Simulation summary

| compound | case | theory | remark | C_Q(¹⁷O) [MHz] |
|---|---|---|---|---|
| a-InGaZnO4 model prepared by cooling at 270 K/ps | O atom (bonded to 1 In, 1 Ga and 2 Zn; 3.64 Å from the defect) at interstitial H (charge +1; as a hydroxyl; nearest metals Ga at 2.4 Å, In at 2.6 Å, In at 2.8 Å, Zn at 2.9 Å and Ga at 3.1 Å) | LAK on r2SCAN geometries | such values missed their lab check; a learned potential made the glass | 3.98 |